Simulation summary

clean Ir(111), ordered monolayer of the alcohol C12H26O (R-OH → RO* + ½ H2, R = dodecyl), 4.49 molecules per nm², 2 per cell; BEEF-vdW on rev-vdW-DF2 geometries (remark: not checked against measurements); work function of the uncoated surface 5.72 eV